First-principles data

compound, symmetry, theory, result
BiInSe2 (bismuth indium selenide), #160, r2SCAN+rVV10, shear modulus of elasticity 13.9 GPa; Young's modulus E 36.0 GPa; Poisson's ratio ν 0.30; ρ 6.84 g/cc; K 28.7 GPa; universal elastic anisotropy index 0.23
Cu2FeBr6, C2/c, r2SCAN+U+rVV10, shortest Cu–Br distance 2.36 Å; shortest Fe–Br distance 2.37 Å